Simulation summary

| crystal | space group | system | method | remark | formation energy per atom [eV/atom] |
|---|---|---|---|---|---|
| ordered W₀.₅Mo₀.₅SiC₂ | P3m1 | 10% unlike-species pairs, P3m1 ordering | PBEsol | - | 0.2 |
| YNi₄Al | P6̄m2 | - | LDA | doubtful: it includes the strain energy of another functional's geometry | -0.5 |
| Sb₂TaOsO₈ | I4̄ | - | r2SCAN | doubtful: it includes the strain energy of another functional's geometry | -1.6 |
| BiTiO₃ | R3m | - | LAK | doubtful: it includes the strain energy of another functional's geometry | -2.2 |
| In5PAs4 | R3m | - | PBE+D4 | - | -0.2 |
| Hf2Ru3N5 | I4/mmm | - | LDA | - | -0.9 |
| ZnSnO₂ | P4/nmm | - | MACE-MPA-0 (machine-learned potential) | - | -1.3 |
| NdIrGe₃ | I4mm | - | PBEsol | - | -0.7 |